DFT (PBEsol) predicts that the Pt$_2$Si (100) surface (space group I4/mmm) (7.9 Å thick film) has an E$_{vac}$ − E$_F$ of 5.3 eV. As measured, Pt2Si (I4/mmm) has a work function of 5.6 eV.
r2SCAN+D3(BJ) predicts that H$_5$As$_2$PO$_{10}$ (space group P$\bar{1}$) has an average distance from P to its 4 nearest neighbors of 1.685 Å.
DFT (PBE) predicts that a neutral Zr vacancy (VZr) (site 1 of 2) in Zr$_3$SiO$_8$ (space group Cmmm) (24-atom supercell) (remark: doubtful: the moment doesn't fit the electron count, so bands are partly filled on this k-mesh) has a net μ$_{spin}$ per cell of 1.142 μB and a largest local magnetic moment (spin contribution) of 0.140 μB.
DFT-LDA predicts that the (001) surface of Ni3In2Bi2 (space group C2/m) (10.2 Å film) has a D(E) averaged from about 0.2 eV below to about 0.2 eV above E$_F$ of 0.602 states/eV per atom.
DFT-LDA gives P substituting for Ge (PGe) in SnGe (space group P6$_3$mc) (sublattice concentration 1/18) (remark: doubtful: it includes the strain energy of another functional's geometry) a substitution energy E$_{sub}$ of 0.3 eV.
DFT (PBE) predicts that a neutral interstitial Li atom ($\mathrm{Li_{i}}$) in Ba$_2$HfZrO$_6$ (space group P4/mmm) (30 atoms per supercell, pure elements as reference) (remark: doubtful: it includes the strain energy of another functional's geometry) has a defect formation energy of 2.3 eV.
DFT (PBEsol) predicts that the θ-Al$_2$Cu (101) surface (3.8 Å thick film) has an average nearest-neighbor distance of 2.466 Å, a geometric slab thickness excluding atomic radii of 2.316 Å and a min. internuclear distance of 2.446 Å.
DFT (PBEsol) predicts that a neutral Al vacancy (VAl) (site 2 of 3) in InGa$_2$Al$_3$N$_6$ (space group Cm) (36-atom supercell) has a net μ$_{spin}$ per cell of 2.985 μB and a largest local magnetic moment (spin contribution) of 0.450 μB.
r2SCAN+rVV10 predicts that Y substituting for Zr (YZr) in t-ZrO$_2$ (sublattice concentration 1/8) has a net μ$_{spin}$ per cell of 0.994 μB and a largest local magnetic moment (spin contribution) of 0.071 μB.
DFT (PBE) predicts that the HfZrTiN$_3$ (010) surface (space group Imm2) (8.9 Å thick film) has an E$_{vac}$ − E$_F$ of 2.3 eV.
revTPSS gives Al substituting for Si (AlSi) in SiGe (space group P3m1) (sublattice concentration 1/18) (remark: doubtful: it includes the strain energy of another functional's geometry) a substitution energy E$_{sub}$ of 0.3 eV.
r2SCAN meta-GGA predicts that AsSbSeTe$_2$ (space group R3m) (remark: doubtful: it includes the strain energy of another functional's geometry) has a ΔH$_f$ of -0.1 eV per atom.